Within PET-MAD-S 1.6 (machine-learned potential), Hf5AlPb2 in I4/mcm is found to have a lowest optical phonon at the zone centre (negative if imaginary) of 44.31 cm⁻¹.
The (10$\bar{1}$0) facet of Pt$_7$Au$_2$ in P$\bar{3}$1m, No. 162 (8.4-Å-thick slab) was studied in DFT (r2SCAN), where its mean distance to the nearest neighbour equals 2.690 Å, its distance between the film's outermost nuclei equals 7.206 Å and its shortest distance between two atoms equals 2.644 Å.